Computed values

Formula  System  Method  Remark  Eth (thermochemical, 0 K) [eV]
the gas-phase dissociative ionization e⁻ + Rh(Me-amd) → Rh + Me-amd⁺ (rearranged) + 2 e⁻  Me-amd: N,N'-dimethylacetamidinato  PBE0-D3(BJ)//ωB97X-D3(BJ)  not checked against measurements; a ground state's spin is unsure; an atom's spin-orbit lowering may be too small  10.94
electron-impact ion-pair formation from gas-phase CClBr₂I giving CClBrI⁺ and Br⁻  -  ωB97M-V//ωB97X-D3(BJ)  not checked against measurements  6.69
dissociative electron attachment to gas-phase ZnH(SiH₃) yielding Zn(SiH₃)⁻ + H  -  ωB97M-V//ωB97X-D3(BJ)  not checked against measurements  1.95
gas-phase dissociative ionization e⁻ + RuCpH(CO) → RuCp(CO)⁺ + H + 2 e⁻  -  ωB97M-V//ωB97X-D3(BJ)  not checked against measurements  9.37